Simulation summary

| crystal | case | functional | remark | result |
|---|---|---|---|---|
| amorphous oxide of In and Ga in the atomic ratio 1:5 | O atom (bonded to 3 Ga; 3.16 Å from the defect) (the higher in coupling of 2 such) at interstitial H (charge -1; as a hydroxyl; nearest metals Ga at 2.3 Å, Ga at 2.8 Å, Ga at 2.8 Å, Ga at 2.8 Å and Ga at 3.2 Å) | HSE06 on r²SCAN geometries | such values missed their lab check; a learned potential made the glass; the structure isn't a minimum in HSE06; metals trap two of the electrons, and in HSE06 such forms are almost never as stable as charge +1 | nuclear quadrupole coupling constant C_Q of ¹⁷O 5.62 MHz |
| amorphous oxide of In and Ga in the atomic ratio 1:2 | O atom (bonded to 1 In and 2 Ga; 2.78 Å from the defect) at an O vacancy holding one H (charge +1; as H on metal; the missing O was bonded to 1 In and 3 Ga; nearest metals Ga at 1.9 Å, Ga at 1.9 Å, Ga at 2.4 Å, In at 2.7 Å and Ga at 3.2 Å) | DFT-r2SCAN | such values missed their lab check; a learned potential made the glass | nuclear quadrupole coupling constant C_Q of ¹⁷O 4.13 MHz; η (EFG) 0.60 |
| In-Ga-Zn oxide (amorphous, 1:4:1 metal atomic ratio) | O atom (bonded to 2 Ga and 1 Zn; 3.91 Å from the defect) at an O vacancy holding one H (charge +1; as H on metal; the missing O was bonded to 2 Ga and 1 Zn; nearest metals Ga at 1.9 Å, Ga at 1.9 Å, Zn at 2.3 Å, Zn at 3.6 Å and Zn at 3.7 Å) | DFT-r2SCAN | such values missed their lab check; a learned potential made the glass | nuclear quadrupole coupling constant C_Q of ¹⁷O 5.79 MHz; η (EFG) 0.42 |
| amorphous oxide of Ga and Zn in the atomic ratio 5:1 | O atom (bonded to 3 Ga; 2.62 Å from the defect) at interstitial H (charge +1; as a hydroxyl; nearest metals Ga at 2.3 Å, Ga at 2.5 Å, Zn at 2.6 Å, Ga at 2.6 Å and Zn at 3.1 Å) | HSE06 on r²SCAN geometries | such values missed their lab check; a learned potential made the glass | nuclear quadrupole coupling constant C_Q of ¹⁷O 6.59 MHz |
| In-Ga-Zn oxide (amorphous, 3:2:1 metal atomic ratio) | O atom (bonded to 2 In and 1 Ga; to 2 In and 2 Ga without the defect; 3.34 Å from the defect) at an O vacancy (charge +2; the missing O was bonded to 3 In; nearest metals In at 2.0 Å, In at 2.3 Å, In at 2.4 Å, Ga at 3.1 Å and Ga at 3.4 Å) | DFT-r2SCAN | such values missed their lab check; a learned potential made the glass | nuclear quadrupole coupling constant C_Q of ¹⁷O 3.45 MHz; η (EFG) 0.20 |
| amorphous oxide of In and Zn in the atomic ratio 5:1 | O atom (bonded to 3 In and 1 Zn; 3.98 Å from the defect) (the higher in coupling of 2 such) at interstitial H (charge +1; as a hydroxyl; nearest metals In at 2.6 Å, In at 2.7 Å, In at 2.7 Å, In at 2.8 Å and In at 2.8 Å) | DFT-r2SCAN | such values missed their lab check; a learned potential made the glass | nuclear quadrupole coupling constant C_Q of ¹⁷O 4.10 MHz; η (EFG) 0.60 |
| In-Ga-Zn oxide (amorphous, 2:1:2 metal atomic ratio) | O atom (bonded to 3 In and 1 Ga; to 2 In and 1 Ga without the defect; 3.33 Å from the defect) at an O vacancy (charge 0; the missing O was bonded to 3 In and 1 Zn; nearest metals In at 1.7 Å, Zn at 1.8 Å, In at 2.1 Å, In at 2.6 Å and Zn at 3.5 Å) | HSE06 on r²SCAN geometries | such values missed their lab check; a learned potential made the glass | nuclear quadrupole coupling constant C_Q of ¹⁷O -2.33 MHz |
| amorphous oxide of Ga and Zn in the atomic ratio 2:1 | O atom (bonded to 2 Ga and 1 Zn; 3.81 Å from the defect) at interstitial H (charge +1; as a hydroxyl; nearest metals Ga at 2.3 Å, Zn at 2.4 Å, Ga at 2.5 Å, Ga at 2.5 Å and Zn at 2.6 Å) | LAK on r²SCAN geometries | such values missed their lab check; a learned potential made the glass | nuclear quadrupole coupling constant C_Q of ¹⁷O 4.98 MHz |